- Ni5Al3 [Cmmm], Ni-Al divacancy, with the a axis shorter than b: DFT (r2SCAN) (remark: not checked against measurements) binding energy (positive if they attract) (Al vacancy and Ni vacancy) -0.01 eV
- F_Se substitution with a neighbouring V_Se on the far side of free-standing 1L 2H-WSe₂: rev-vdW-DF2 (remark: not checked against measurements) binding energy (positive if they attract) (between neutral defects) 0.33 eV
- substitutional P on the S sublattice next to an adjacent V_S in the same S sublayer of unsupported monolayer 2H-MoS₂: hybrid DFT (HSE06) (remark: not checked against measurements) binding energy (positive if they attract) (between neutral defects) 0.13 eV
- Pd2Si [P-62m], Pd-Si divacancy: RPBE (remark: not checked against measurements; may depend on the cell's size; the crystal distorts easily, so it may depend on the cell) binding energy (positive if they attract) (Si vacancy and Pd vacancy) 0.12 eV
- a vacancy of Se beside a vacancy of Se in the same plane in free-standing monolayer 1T-PtSe2: rev-vdW-DF2 (remark: depends on the cell's size; not checked against measurements) binding energy (positive if they attract) (between neutral defects) -0.07 eV
- Os2Al3 [I4/mmm], Os on Al's site paired with one Al vacancy: DFT-PBEsol (remark: not checked against measurements; its lowest form is Os vacancy plus 2 × Os on Al's site; uses lower magnetic states in which it wasn't relaxed) binding energy (positive if they attract) (Os vacancy and 2 × Os on Al's site) 1.68 eV
- orthorhombic Ru₂Si [Pnma, #62], V_Ru-V_Si divacancy: RPBE (remark: not checked against measurements; its lowest form is 2 × Ru vacancy plus Ru on Si's site) binding energy (positive if they attract) (2 × Ru vacancy and Ru on Si's site) 0.54 eV
- V_S–V_S (adjacent, same plane) in free-standing 1T-HfS₂ monolayer: r2SCAN+rVV10 (remark: depends on the cell's size; not checked against measurements) binding energy (positive if they attract) (between neutral defects) -0.23 eV
- cubic CoSi (cobalt monosilicide) [P2₁3, #198], V_Co-V_Si divacancy: DFT (r2SCAN) (remark: not checked against measurements; uses lower magnetic states in which it wasn't relaxed) binding energy (positive if they attract) (Si vacancy and Co vacancy) 0.07 eV
- cubic Al₂Lu [Fd3̄m, #227], V_Al-V_Lu divacancy: DFT-PBEsol (remark: not checked against measurements) binding energy (positive if they attract) (Al vacancy and Lu vacancy) 0.21 eV
- Ag on Pd's site beside a vacancy of Se in free-standing monolayer PdSe2 (pentagonal): rev-vdW-DF2 (remark: not checked against measurements) binding energy (positive if they attract) (between neutral defects) 0.63 eV
- orthorhombic ScSi (scandium monosilicide) [Cmcm, #63], V_Sc-V_Si divacancy: RPBE (remark: not checked against measurements) binding energy (positive if they attract) (Si vacancy and Sc vacancy) 0.77 eV
- tetragonal Al₄Ca [I4/mmm, #139], Ca–vacancy pair on the Al sublattice: DFT-PBEsol (remark: not checked against measurements) binding energy (positive if they attract) (Al vacancy and Ca on Al's site) 1.32 eV
- trigonal Pd₂Al₃ [P3̄m1, #164], V_Pd-V_Al divacancy: DFT (r2SCAN) (remark: not checked against measurements) binding energy (positive if they attract) (Al vacancy and Pd vacancy) 0.27 eV
- tetragonal LaSi₂ (lanthanum disilicide) [I4₁/amd, #141], V_La-V_Si divacancy: DFT-PBEsol (remark: not checked against measurements) binding energy (positive if they attract) (Si vacancy and La vacancy) 0.00 eV
- hexagonal Al₃Y [P6₃/mmc, #194], V_Al-V_Y divacancy: RPBE (remark: not checked against measurements) binding energy (positive if they attract) (Al vacancy and Y vacancy) 0.08 eV